crystal & symmetry & method & me* [m_e] \\
\hline
C16H16N6 & P2_1/c & r2SCAN+rVV10 & 2.80 \\